Computed values

Formula & Symmetry & Functional & Result \\
\hline
Ba2GaBiAs & P2_1/m, #11 & r2SCAN+rVV10 & elastic constant (C46) -2.7 GPa \\
Cs3Ce3ThSe8 & R-3m & HSE06 & theoretical least direct gap 2.94 eV \\
Hg3OCl4 & P213 & r2SCAN & mean Bader basin volume (Hg) 22.4 Å³; mean Bader basin volume (O) 13.8 Å³; mean Bader basin volume (Cl) 29.7 Å³ \\
Sr2MgMoN4 & Pmmn & r2SCAN shifted to the HSE06 gap & theoretical onset above band gap 0.11 eV; onset of direct absorption at 10 per μm 4.04 eV; direct absorption at 589 nm 0.00 per μm; efficiency of an ideal solar cell 0.5 μm thick by direct absorption 7.5 % \\
ilmenite-type potassium metaantimonate & - & HSE06 & theoretical band gap 4.64 eV \\
LaNiPdSn2 & P4/nmm & r2SCAN & states at the Fermi level per eV per atom of its element (La 5d) 0.83; states at the Fermi level per eV per atom of its element (La 4f) 0.088; states at the Fermi level per eV per atom of its element (Ni 3d) 0.78; states at the Fermi level per eV per atom of its element (Pd 4d) 0.21; states at the Fermi level per eV per atom of its element (Sn 5s) 0.048; states at the Fermi level per eV per atom of its element (Sn 5p) 0.42 \\
NbV5Ga2 & Pbam, #55 & r2SCAN & formation energy -0.20 eV/atom \\
Na6ZnBr6Cl2 & Fm-3m, #225 & r2SCAN+rVV10 shifted to the HSE06 gap & onset of direct absorption at 10 per μm 5.71 eV; direct absorption at 589 nm 0.00 per μm; efficiency of an ideal solar cell 0.5 μm thick by direct absorption 0.0 % \\